First-principles data

compound & system & theory & remark & N_s↑ − N_s↓ in the atom's PAW sphere [electrons] & n_p↑ − n_p↓ within the atomic PAW sphere [electrons] & on-site d spin population (PAW sphere) [electrons] \\
\hline
melt-quenched amorphous InGaZnO4 (quench rate 3 K/ps) & In atom (neighbours O at 2.05, 2.12, 2.18, 2.19 and 2.22 Å; nearest metal Zn at 3.06 Å; 4.6 Å from the defect) at an O vacancy holding one H (charge 0; as H on metal; the missing O was bonded to 3 In; nearest metals In at 2.1 Å, In at 2.1 Å, In at 2.2 Å, Zn at 2.9 Å and Ga at 3.5 Å) & LAK on r2SCAN geometries & a learned potential made the glass; it may ionize in a larger cell; this form is never the stable one in HSE06 & 0.005 & 0.004 & 0.001 \\